DFT results

## cubic BAs, phosphorus interstitial defect, charge -1
DFT (PBEsol) results
remark: from a small supercell, whose images affect the defect strongly
distance between P and its 2nd closest neighboring As atom: 2.58 Å
k_stretch(P–As) for the 2nd closest As atom to P: 3.8 eV/Å²
interatomic distance r(P–As) to the 3rd closest As atom: 2.65 Å
spring constant for stretching between phosphorus and the 3rd closest arsenic atom: 3.8 eV/Å²

## GaAs, substitutional phosphorus impurity at the gallium site, neutral
HSE06 hybrid DFT results
remark: from a small supercell, whose images affect the defect strongly
separation between the phosphorus atom and each of its 4 nearest arsenic atoms: 2.50 Å

## AlAs, substitutional phosphorus impurity at the aluminum site, charge +2
HSE06 hybrid DFT results
separation between the phosphorus atom and each of its 4 nearest arsenic atoms: 2.38 Å
spring constant along the P–As axis for each of the 4 nearest As atoms: 5.5 eV/Å²